First-principles data

Within LAK, Hf2Nb3V3S12 (P1) (remark: doubtful: it includes the strain energy of another functional's geometry) is found to have a mixing energy relative to HfNb$_{3}$S$_{6}$ and HfV$_{3}$S$_{6}$ in the R$\bar{3}$ structure of 6.169 meV per atom.